DFT results

Crystal; Space group; Method; Electron effective mass [m₀]
CaEu(OH)2I2; Cm; r²SCAN; 0.33
CaZnV2O6; P-1; r²SCAN+U; 5.70
CaTiWO6; P-31c; r²SCAN; 13.00
tetragonal RaFeBr4; I4122; r²SCAN+U+rVV10; 44.00
monoclinic Na2CdO2; P21/c; r²SCAN; 0.36
orthorhombic FrMnGaF6; Imma; r²SCAN+U; 0.47
trigonal NaCaRuCl6; P-31c; r²SCAN+rVV10; 30.00
tetragonal K3Mg2F7; I4/mmm; r²SCAN; 0.63
monoclinic Ba6SbAs2P; P21/c; r²SCAN+rVV10; 0.29
Ba2TeSe; R-3m; r²SCAN+rVV10; 0.40
trigonal Cs3Ge2Cl9; P3m1; r²SCAN+rVV10; 1.50
monoclinic SrBe2F6; C2/c; r²SCAN; 0.58
monoclinic TlH2Br3; C2/c; r²SCAN+rVV10; 0.72
Na5NpO4; C2/m; r²SCAN; 0.83
monoclinic TlAgHgS2; C2/m; r²SCAN+rVV10; 0.20
RbKVSeS2; C2/m; r²SCAN+rVV10; 2.70
trigonal Cs3Pb2CdCl9; P-3m1; r²SCAN+rVV10; 0.37
hexagonal Rb3Se2S; P-62m; r²SCAN+rVV10; 0.42
C37H28O4; I-4; r²SCAN+rVV10; 11.00
orthorhombic CuNiPt2O6; Cmmm; r²SCAN+U; 3.80
tetragonal Cu2NiPS4; I-4; r²SCAN; 3.10
La2OSeF2; R-3m; r²SCAN; 1.70
orthorhombic CuAlTeSe; I212121; r²SCAN; 0.19
cubic LiZrCoSn; F-43m; r²SCAN; 2.20